Relaxed structures from a DFT study of Au on Al's site at the Sb core of the 30° Shockley partial in AlSb (F-43m)

They can include metastable forms and reference structures, such as a clean host or a free molecule. Learned potentials proposed many of the starting structures, and made any amorphous part.

The defect in the dipole's cell (Al287AuSb288, charge -1, net moment 1 μB), relaxed in r2SCAN:
576
Lattice="23.3494 -21.4254 1.0394 22.1577 21.4254 -0.9375 0 0 17.4789" pbc="T T T"
Sb 13.609 10.242 -0.412
Al 16.15 11.125 -0.271
Al 31.291 11.141 -0.322
Sb 18.714 6.665 -0.226
Sb 26.306 6.668 -0.181
Al 21.244 7.552 -0.184
Al 28.82 7.555 -0.237
Sb 21.224 10.229 -0.194
Sb 28.787 10.226 -0.237
Al 23.749 11.119 -0.185
Sb 16.183 13.809 -0.238
Al 18.722 14.695 -0.157
Al 26.274 14.691 -0.171
Al 26.378 3.996 -0.123
Sb 23.755 13.796 -0.142
Sb 18.792 17.373 -0.061
Sb 26.304 17.365 -0.083
Al 23.997 0.433 0.034
Al 21.332 18.281 -0.031
Sb 14.079 -0.599 0.131
Al 29.27 -3.115 0.248
Sb 34.466 -3.907 0.412
Al 14.168 -3.226 0.35
Al 11.68 -6.859 0.515
Al 34.445 -6.612 0.518
Sb 11.711 -4.237 0.537
Sb 9.133 -7.632 0.655
Al 6.651 -3.142 0.79
Al 37.027 -3.065 0.909
Sb 6.679 -0.454 0.972
Al 4.237 0.486 1.065
Sb 44.9 -0.463 1.172
Al 42.401 0.446 1.236
Sb 4.602 3.144 1.323
Sb 37.195 -0.405 1.368
Al 7.173 4.013 1.39
Sb 7.236 6.694 1.491
Al 37.577 4.081 1.618
Sb 37.618 6.743 1.659
Al 9.793 7.542 1.68
Al 12.344 11.168 1.749
Sb 12.426 3.033 1.773
Sb 35.07 3.26 1.81
Sb 14.9 6.663 1.847
Al 32.584 7.62 1.808
Sb 32.566 10.279 1.838
Al 14.945 3.977 1.918
Sb 30.091 6.679 1.939
Al 17.434 7.555 1.945
Sb 17.425 10.236 1.927
Sb 20.057 3.106 2.046
Al 30.155 4.003 2.003
Sb 22.517 6.666 2.009
Al 25.039 7.552 2.004
Sb 25.008 10.226 1.996
Al 19.958 11.123 1.988
Al 27.527 11.112 1.956
Sb 19.977 13.802 2.031
Sb 27.519 13.783 1.996
Sb 10.412 -0.684 2.089
Sb 32.743 -0.45 2.116
Sb 27.65 3.108 2.065
Al 22.58 3.992 2.069
Al 22.505 14.695 2.053
Sb 22.56 17.372 2.148
Al 25.085 18.281 2.128
Sb 25.303 -0.459 2.213
Al 12.821 0.401 2.235
Al 20.219 0.437 2.231
Al 27.812 0.436 2.176
Sb 17.71 -0.458 2.264
Sb 20.399 -18.299 2.398
Al 22.919 -17.392 2.36
Sb 22.992 -14.716 2.442
Al 25.52 -13.824 2.45
Al 22.991 -6.688 2.447
Sb 22.93 -4.016 2.372
Al 17.877 -3.128 2.406
Al 25.45 -3.129 2.375
Al 17.972 -13.806 2.509
Sb 17.977 -11.137 2.538
Sb 25.547 -11.146 2.48
Al 28.08 -10.26 2.524
Al 20.494 -10.249 2.485
Sb 20.472 -7.577 2.467
Sb 28.073 -7.581 2.495
Sb 15.397 -4.076 2.543
Sb 30.566 -4.009 2.475
Al 33.092 -3.075 2.528
Al 15.43 -6.735 2.573
Al 30.606 -6.686 2.575
Al 35.056 0.721 2.619
Sb 33.165 -11.182 2.679
Al 12.934 -10.288 2.684
Sb 12.92 -7.629 2.723
Sb 35.716 -7.557 2.734
Al 10.405 -3.294 2.659
Al 7.872 -6.757 2.855
Sb 7.885 -4.096 2.925
Al 38.266 -6.703 2.976
Al 8.147 0.454 3.043
Sb 38.326 -4.023 3.069
Al 40.888 -3.145 3.171
Sb 3.069 -0.461 3.257
Al 0.58 0.457 3.312
Sb 41.151 -0.475 3.402
Al 38.654 0.4 3.505
Sb 8.493 3.086 3.56
Sb 38.799 3.102 3.753
Al 11.085 3.891 3.899
Sb 11.073 6.603 3.895
Al 36.365 7.611 3.866
Al 33.866 4.18 4.006
Sb 33.826 6.819 4
Al 13.606 7.543 4.009
Sb 13.61 10.242 3.959
Al 31.308 11.14 4.045
Sb 18.717 6.669 4.147
Al 28.829 7.567 4.129
Sb 28.795 10.239 4.131
Al 16.149 11.131 4.101
Sb 16.173 13.816 4.136
Sb 16.245 3.102 4.151
Sb 31.423 3.109 4.174
Al 18.778 3.991 4.217
Al 26.379 3.997 4.242
Sb 26.314 6.671 4.185
Al 21.246 7.555 4.188
Sb 21.227 10.232 4.175
Al 23.753 11.123 4.185
Sb 23.766 13.801 4.226
Al 18.713 14.696 4.219
Al 26.288 14.696 4.198
Al 31.521 0.413 4.326
Sb 23.867 3.107 4.263
Sb 18.772 17.373 4.321
Sb 26.342 17.376 4.282
Al 21.309 18.279 4.346
Sb 21.532 -0.456 4.402
Sb 29.022 -0.458 4.405
Al 16.403 0.437 4.429
Al 24.035 0.437 4.386
Sb 24.16 -18.29 4.541
Al 21.663 -3.126 4.549
Al 19.143 -17.401 4.599
Al 26.698 -17.385 4.554
Sb 26.779 -14.708 4.64
Al 21.73 -13.824 4.635
Sb 24.26 -7.581 4.64
Sb 19.156 -4.022 4.586
Sb 26.732 -4.022 4.583
Al 29.256 -3.12 4.624
Sb 13.881 -0.48 4.563
Sb 19.212 -14.721 4.677
Al 29.32 -13.822 4.704
Sb 21.75 -11.147 4.667
Sb 29.359 -11.139 4.724
Al 16.724 -10.267 4.742
Al 24.275 -10.256 4.661
Sb 16.707 -7.604 4.74
Al 19.212 -6.694 4.656
Al 26.788 -6.696 4.665
Al 14.104 -3.147 4.693
Sb 14.213 -11.16 4.837
Al 31.901 -10.252 4.838
Sb 31.917 -7.556 4.783
Sb 34.484 -3.906 4.776
Al 11.632 -6.701 4.897
Al 34.452 -6.612 4.883
Sb 11.597 -4.012 4.926
Sb 9.132 -7.619 5.024
Al 6.712 -3.156 5.154
Al 35.116 0.72 5.233
Al 37.067 -3.099 5.258
Sb 6.96 -0.473 5.277
Al 4.438 0.455 5.394
Sb 44.816 -0.464 5.573
Al 42.32 0.448 5.645
Sb 37.43 -0.472 5.717
Sb 4.635 3.13 5.68
Al 7.196 4.004 5.741
Sb 7.247 6.688 5.847
Al 37.603 4.083 5.959
Sb 37.627 6.744 6.031
Al 9.799 7.543 6.044
Sb 35.114 3.236 6.135
Al 12.344 11.172 6.118
Sb 12.394 3.041 6.19
Sb 14.894 6.658 6.226
Al 32.578 7.632 6.212
Sb 32.565 10.289 6.223
Al 14.941 3.97 6.308
Al 30.145 4.01 6.34
Sb 30.086 6.686 6.309
Al 17.433 7.552 6.318
Sb 17.425 10.234 6.295
Al 27.53 11.112 6.327
Sb 20.078 3.113 6.42
Sb 27.641 3.11 6.434
Al 22.598 3.997 6.44
Sb 22.526 6.671 6.378
Al 25.046 7.555 6.371
Sb 25.012 10.228 6.365
Al 19.959 11.121 6.357
Sb 19.982 13.799 6.396
Sb 27.519 13.782 6.371
Al 22.51 14.696 6.418
Sb 32.96 -0.39 6.47
Sb 22.57 17.373 6.507
Al 25.095 18.286 6.483
Sb 17.766 -0.459 6.577
Sb 25.275 -0.462 6.598
Al 20.262 0.443 6.565
Al 27.772 0.437 6.575
Al 22.904 -17.39 6.734
Sb 22.93 -4.019 6.748
Al 25.448 -3.13 6.749
Sb 20.38 -18.298 6.773
Sb 22.985 -14.713 6.814
Al 25.512 -13.814 6.822
Sb 25.547 -11.137 6.85
Sb 20.473 -7.578 6.844
Al 22.991 -6.691 6.821
Sb 30.59 -3.984 6.838
Al 17.883 -3.129 6.759
Al 12.675 0.424 6.802
Al 17.979 -13.808 6.88
Sb 17.982 -11.14 6.919
Al 20.496 -10.25 6.859
Al 28.081 -10.249 6.896
Sb 28.082 -7.568 6.864
Al 15.431 -6.712 6.918
Al 30.617 -6.667 6.939
Sb 15.385 -4.041 6.859
Al 33.123 -3.039 6.885
Sb 33.167 -11.182 7.044
Al 12.937 -10.291 7.023
Sb 12.929 -7.633 7.026
Sb 35.712 -7.554 7.106
Al 7.873 -6.762 7.234
Al 10.383 -3.274 7.223
Sb 7.87 -4.103 7.331
Al 38.259 -6.698 7.357
Sb 38.307 -4.016 7.467
Sb 3.122 -0.454 7.548
Al 40.867 -3.135 7.555
Al 0.625 0.458 7.627
Al 8.009 0.484 7.581
Sb 10.381 -0.655 7.835
Sb 41.055 -0.458 7.827
Al 38.551 0.475 7.966
Sb 8.462 3.118 7.951
Sb 38.783 3.149 8.138
Al 36.362 7.621 8.235
Al 11.063 3.924 8.305
Al 33.865 4.061 8.349
Sb 11.063 6.627 8.27
Sb 13.611 10.25 8.328
Sb 33.852 6.732 8.359
Al 13.603 7.553 8.384
Al 31.296 11.147 8.418
Sb 16.275 3.113 8.524
Sb 31.389 3.137 8.533
Sb 18.729 6.683 8.518
Al 28.824 7.559 8.503
Sb 21.23 10.238 8.546
Sb 28.792 10.231 8.503
Al 16.154 11.13 8.47
Sb 16.184 13.812 8.501
Al 31.606 0.474 8.613
Sb 23.87 3.107 8.639
Al 18.798 4.008 8.587
Al 26.383 3.999 8.616
Sb 26.309 6.672 8.559
Al 21.257 7.563 8.557
Al 23.755 11.124 8.555
Sb 23.759 13.8 8.598
Al 18.724 14.697 8.583
Al 26.278 14.692 8.569
Sb 29.098 -0.448 8.74
Sb 18.794 17.374 8.679
Sb 26.307 17.368 8.656
Al 21.333 18.282 8.71
Sb 21.507 -0.453 8.78
Al 24.011 0.435 8.767
Al 16.579 0.455 8.769
Sb 24.171 -18.29 8.899
Al 26.708 -17.387 8.907
Al 21.651 -3.124 8.918
Sb 14.123 -0.48 8.876
Al 19.144 -17.396 8.98
Sb 26.782 -14.71 8.998
Al 21.731 -13.822 9.009
Sb 21.756 -11.145 9.039
Al 24.279 -10.253 9.034
Sb 24.268 -7.577 9.011
Al 19.199 -6.69 9.026
Al 26.795 -6.688 9.035
Sb 19.14 -4.018 8.955
Sb 26.743 -4.013 8.951
Al 29.271 -3.114 8.988
Sb 19.213 -14.719 9.052
Al 29.325 -13.831 9.065
Sb 29.359 -11.145 9.088
Al 16.709 -10.253 9.109
Sb 16.684 -7.582 9.105
Al 14.152 -3.16 9.058
Sb 14.191 -11.134 9.211
Al 31.897 -10.247 9.2
Sb 31.911 -7.552 9.15
Sb 34.465 -3.906 9.151
Al 11.691 -6.856 9.259
Al 34.445 -6.611 9.256
Sb 11.719 -4.227 9.28
Sb 9.141 -7.624 9.396
Al 6.654 -3.145 9.532
Al 37.027 -3.064 9.649
Sb 6.71 -0.453 9.701
Al 4.259 0.486 9.798
Sb 44.9 -0.463 9.916
Al 42.401 0.445 9.977
Sb 37.193 -0.405 10.109
Sb 4.604 3.146 10.057
Al 7.173 4.016 10.13
Sb 7.235 6.698 10.224
Al 37.577 4.081 10.358
Sb 37.619 6.742 10.401
Al 9.784 7.57 10.413
Sb 12.433 3.081 10.543
Sb 35.07 3.26 10.55
Al 32.586 7.627 10.549
Al 12.344 11.175 10.489
Sb 14.909 6.683 10.592
Sb 32.569 10.288 10.58
Al 14.964 4.001 10.675
Al 30.157 4.007 10.743
Sb 30.094 6.684 10.68
Al 17.444 7.567 10.689
Al 25.047 7.56 10.744
Sb 17.43 10.246 10.668
Sb 25.015 10.234 10.737
Al 19.963 11.13 10.729
Al 27.534 11.121 10.697
Sb 27.529 13.792 10.736
Sb 10.468 -0.65 10.764
Sb 20.077 3.117 10.796
Sb 27.651 3.111 10.805
Al 22.596 4.001 10.812
Sb 22.526 6.675 10.751
Sb 19.981 13.807 10.771
Al 22.51 14.7 10.793
Sb 32.741 -0.45 10.856
Al 27.813 0.438 10.916
Sb 22.567 17.376 10.888
Al 25.093 18.285 10.87
Sb 17.772 -0.452 10.994
Sb 25.304 -0.456 10.953
Al 20.262 0.448 10.962
Al 12.867 0.462 11.022
Sb 20.399 -18.3 11.138
Al 22.919 -17.392 11.1
Sb 22.932 -4.014 11.112
Al 17.883 -3.123 11.139
Al 25.452 -3.127 11.116
Sb 22.992 -14.716 11.182
Al 17.973 -13.806 11.249
Al 25.52 -13.823 11.19
Sb 25.548 -11.146 11.22
Al 20.495 -10.248 11.225
Sb 20.474 -7.576 11.207
Sb 28.073 -7.579 11.235
Al 22.993 -6.687 11.187
Sb 30.565 -4.008 11.215
Sb 17.979 -11.137 11.278
Al 28.08 -10.258 11.264
Al 15.424 -6.693 11.3
Al 30.606 -6.685 11.314
Sb 15.381 -4.02 11.262
Al 33.092 -3.074 11.268
Sb 33.161 -11.161 11.41
Al 12.936 -10.272 11.428
Al 10.418 -3.261 11.397
Al 35.055 0.721 11.359
Sb 12.922 -7.608 11.474
Sb 35.717 -7.552 11.473
Al 7.882 -6.743 11.596
Al 38.267 -6.7 11.716
Sb 7.9 -4.081 11.665
Sb 38.326 -4.021 11.809
Al 8.185 0.466 11.767
Al 40.889 -3.144 11.912
Sb 3.089 -0.458 11.992
Al 0.594 0.457 12.049
Sb 41.15 -0.474 12.142
Al 38.653 0.4 12.245
Sb 8.496 3.101 12.291
Sb 38.801 3.102 12.492
Sb 11.062 6.653 12.617
Al 36.365 7.615 12.606
Al 11.071 3.957 12.653
Al 33.866 4.182 12.746
Sb 33.827 6.821 12.739
Sb 13.612 10.253 12.699
Al 13.605 7.556 12.753
Al 16.151 11.137 12.842
Al 31.313 11.157 12.785
Sb 16.257 3.115 12.897
Sb 31.424 3.11 12.914
Sb 18.724 6.68 12.889
Sb 26.319 6.676 12.927
Al 21.252 7.563 12.929
Al 28.832 7.575 12.869
Sb 21.232 10.239 12.915
Sb 28.802 10.248 12.871
Al 23.757 11.129 12.925
Sb 16.175 13.821 12.876
Al 26.294 14.704 12.938
Sb 23.872 3.11 13.008
Al 18.783 4.004 12.961
Al 26.383 4.001 12.984
Sb 23.772 13.807 12.966
Al 18.716 14.699 12.959
Sb 26.355 17.383 13.023
Sb 29.02 -0.458 13.147
Al 16.452 0.446 13.135
Al 24.039 0.439 13.13
Al 31.52 0.413 13.066
Sb 18.775 17.376 13.061
Al 21.312 18.281 13.085
Sb 21.538 -0.453 13.15
Sb 24.164 -18.29 13.279
Al 19.144 -17.4 13.339
Al 26.701 -17.386 13.292
Sb 19.153 -4.019 13.324
Sb 26.731 -4.021 13.324
Al 21.661 -3.124 13.287
Sb 13.953 -0.401 13.32
Sb 19.214 -14.721 13.416
Sb 26.781 -14.709 13.378
Al 21.732 -13.823 13.375
Al 29.322 -13.822 13.443
Sb 21.751 -11.146 13.407
Al 24.276 -10.255 13.402
Sb 24.26 -7.58 13.381
Al 19.21 -6.689 13.393
Al 26.788 -6.695 13.406
Al 14.115 -3.068 13.433
Al 29.256 -3.121 13.365
Sb 29.359 -11.138 13.462
Al 16.722 -10.254 13.474
Sb 16.701 -7.588 13.464
Sb 31.917 -7.553 13.523
Sb 34.484 -3.904 13.516
Sb 14.214 -11.155 13.576
Al 31.901 -10.248 13.578
Al 11.635 -6.646 13.642
Al 34.452 -6.611 13.623
Sb 11.607 -3.944 13.68
Sb 9.143 -7.599 13.766
Al 6.726 -3.145 13.9
Al 37.068 -3.098 13.998
Sb 6.998 -0.464 14.013
Al 35.115 0.72 13.973
Al 4.465 0.454 14.13
Sb 44.821 -0.462 14.307
Al 42.324 0.449 14.382
Sb 4.637 3.13 14.418
Sb 37.429 -0.472 14.457
Al 7.196 4.004 14.48
Sb 7.249 6.689 14.584
Al 37.604 4.083 14.697
Sb 37.628 6.745 14.768
Al 9.799 7.55 14.788
Sb 12.324 3.004 14.852
Sb 35.114 3.237 14.874
Al 12.344 11.174 14.86
Al 14.859 3.934 15.022
Sb 14.884 6.638 14.96
Sb 30.086 6.687 15.048
Al 32.578 7.634 14.95
Sb 17.421 10.229 15.034
Sb 32.565 10.291 14.961
Al 30.145 4.011 15.08
Sb 22.525 6.671 15.118
Al 17.419 7.544 15.056
Al 25.046 7.557 15.111
Sb 25.014 10.231 15.105
Al 19.956 11.118 15.097
Al 27.532 11.119 15.067
Sb 19.982 13.797 15.136
Sb 27.525 13.79 15.111
Sb 32.96 -0.39 15.209
Sb 20.073 3.111 15.162
Sb 27.642 3.11 15.175
Al 22.592 3.997 15.182
Al 22.51 14.696 15.158
Sb 22.572 17.373 15.246
Al 25.098 18.288 15.222
Sb 17.758 -0.458 15.319
Sb 25.271 -0.461 15.345
Al 20.252 0.441 15.312
Al 27.769 0.437 15.317
Sb 20.383 -18.297 15.512
Al 22.907 -17.39 15.474
Sb 22.926 -4.017 15.488
Al 17.875 -3.127 15.496
Al 25.444 -3.13 15.49
Au 12.648 0.394 15.54
Sb 22.987 -14.714 15.553
Al 17.979 -13.803 15.616
Al 25.515 -13.815 15.561
Sb 25.548 -11.138 15.589
Al 28.083 -10.25 15.637
Al 20.495 -10.247 15.598
Sb 20.469 -7.575 15.583
Sb 28.083 -7.57 15.605
Al 15.43 -6.705 15.648
Al 22.988 -6.689 15.56
Sb 15.379 -4.04 15.588
Sb 30.591 -3.986 15.579
Al 33.123 -3.04 15.625
Sb 17.979 -11.134 15.651
Al 30.618 -6.669 15.682
Sb 33.166 -11.176 15.786
Al 12.934 -10.281 15.758
Sb 12.925 -7.621 15.759
Sb 35.712 -7.552 15.847
Al 7.879 -6.742 15.974
Al 10.397 -3.182 15.989
Al 38.26 -6.697 16.098
Sb 7.894 -4.081 16.076
Sb 38.307 -4.015 16.207
Al 40.868 -3.134 16.294
Sb 3.128 -0.452 16.28
Al 8.009 0.48 16.35
Al 0.63 0.457 16.361
Sb 41.057 -0.457 16.564
Sb 10.396 -0.578 16.673
Al 38.552 0.475 16.705
Sb 8.448 3.118 16.691
Sb 38.784 3.149 16.877
Al 11.063 3.893 16.988
Sb 11.059 6.609 17.008
Al 36.361 7.62 16.971
Al 33.865 4.06 17.088
Sb 33.851 6.731 17.096
Al 13.595 7.542 17.115
Sb 16.229 3.082 17.238
Sb 31.389 3.136 17.272
Al 18.756 3.986 17.316
Al 31.606 0.474 17.353
Sb 23.865 3.104 17.379
Sb 21.489 -0.455 17.532
Sb 29.099 -0.449 17.48
Al 16.5 0.417 17.493
Sb 24.173 -18.29 17.639
Al 26.711 -17.389 17.647
Al 19.144 -17.394 17.718
Sb 26.785 -14.711 17.738
Al 21.731 -13.821 17.747
Sb 24.266 -7.577 17.749
Sb 19.133 -4.016 17.696
Sb 26.742 -4.014 17.69
Al 21.644 -3.125 17.659
Sb 19.213 -14.717 17.789
Al 29.33 -13.835 17.805
Sb 21.755 -11.145 17.777
Sb 29.361 -11.148 17.83
Al 16.709 -10.254 17.844
Al 24.279 -10.253 17.773
Sb 16.681 -7.585 17.838
Al 19.195 -6.688 17.766
Al 26.794 -6.689 17.774
Sb 14.19 -11.136 17.943
Al 31.9 -10.254 17.947
Sb 31.912 -7.558 17.894
